{"compound": "Pd4Te(010) slab", "space_group": "Fdd2", "system": "6.6 Å film", "method": "vdW-DF-cx", "remark": "doubtful: it includes the strain energy of another functional's geometry", "surface formation energy [J m-2]": 1.5}
{"compound": "KNaO2Zn(110) slab", "space_group": "C2/c", "system": "9.7 Å film", "method": "HSE06", "surface formation energy [J m-2]": 0.6}
{"compound": "Hg2Se3Te2Zn3(11-20) slab", "space_group": "R3m", "system": "6.3 Å film", "method": "MACE-MPA-0 (machine-learned potential)", "surface formation energy [J m-2]": 0.1}
{"compound": "AlCu2PtSc4(11-20) slab", "space_group": "R-3m", "system": "11.5 Å film", "method": "LDA", "remark": "doubtful: it includes the strain energy of another functional's geometry", "surface formation energy [J m-2]": 1.7}
{"compound": "KGeF2Cl", "space_group": "P21/m", "system": "(010) surface, 8.8 Å film", "method": "vdW-DF-C09", "remark": "doubtful: it includes the strain energy of another functional's geometry", "surface formation energy [J m-2]": 0.3}
{"compound": "LiTlHgTe2", "space_group": "C2/m", "system": "(110) surface, 8.6 Å film", "method": "PBEsol", "surface formation energy [J m-2]": 0.3}
{"compound": "Ni2PtRu(110) slab", "space_group": "P4/mmm", "system": "7.4 Å film", "method": "PBEsol", "surface formation energy [J m-2]": 2.7}
{"compound": "Ni2Pu2Sn(100) slab", "space_group": "P4/mbm", "system": "7.0 Å film", "method": "r2SCAN", "remark": "not the ground state; doubtful: it includes the strain energy of another functional's geometry", "surface formation energy [J m-2]": 1.1}
{"compound": "AsCaHZn(11-20) slab", "space_group": "R-3m", "system": "6.1 Å film", "method": "PBEsol", "surface formation energy [J m-2]": 0.8}
{"compound": "Au2TiZn2(001) slab", "space_group": "Cmcm", "system": "6.5 Å film", "method": "PET-MAD-S 1.6 (machine-learned potential)", "surface formation energy [J m-2]": 1.4}
{"compound": "AuIn4Ni(101) slab", "space_group": "P4/mmm", "system": "7.3 Å film", "method": "r2SCAN+rVV10", "surface formation energy [J m-2]": 1.0}
{"compound": "Br3HgRb(001) slab", "space_group": "C2/m", "system": "20.4 Å film", "method": "PBEsol", "surface formation energy [J m-2]": 0.1}
{"compound": "hexagonal H3HoO3(0001) slab", "system": "3.5 Å film", "method": "PBEsol", "surface formation energy [J m-2]": 0.3}
{"compound": "ScMn4P2", "space_group": "P42/mnm", "system": "(100) surface, 13.5 Å film", "method": "r2SCAN", "remark": "doubtful", "surface formation energy [J m-2]": 2.6}
{"compound": "Mg3Bi2", "space_group": "R-3c", "system": "(0001) surface, 17.2 Å film", "method": "MS-PBEl", "remark": "doubtful: it includes the strain energy of another functional's geometry", "surface formation energy [J m-2]": 0.3}
{"compound": "In7Mg2(10-10) slab", "space_group": "P-31m", "system": "10.3 Å film", "method": "HSEsol", "remark": "doubtful: it includes the strain energy of another functional's geometry", "surface formation energy [J m-2]": 0.6}